1. Nb1 Si6 V2 [No. 21], (001) facet, thickness t = 12.8 Å: PBEsol DOS near EF (about ±0.2 eV) 0.654 states/eV per atom
2. Al [Fm-3m]: LDA DOS near EF (about ±0.4 eV) 0.414 states/eV per atom
3. Mg2Mn3O8 [C2/m]: r²SCAN maximum local spin moment 2.857 Bohr magnetons
4. Al1 O4 Ta1 [No. 12], (100) facet, thickness t = 11.6 Å: LDA theoretical Eg^dir 3.805 eV
5. Al1 In1 Mg1 N4 Ti1 [No. 156]: PET-OMAD-S (machine-learned potential) bulk elastic modulus 169 GPa
6. Hf1 O8 Ti2 V1 [No. 8]: r²SCAN maximum local spin moment 0.995 Bohr magnetons, formation energy referenced to the Cm phases of Ti3VO8 and Hf3VO8 10.65 meV per atom
7. Bi1 K3 S4 [No. 36]: PBE heat of formation -0.78 eV/atom
8. Al6 Ga1 Lu1 O12 [No. 146]: PBE average electron effective mass 0.38 mₑ